Computed values

VNb2ZrN4 in P2/m, no spin
functional: TM
density of states within about 0.4 eV of the Fermi level: 0.585 states/eV per atom

HfKS2 in R-3m
functional: LDA
elastic Debye temperature: 335.8 K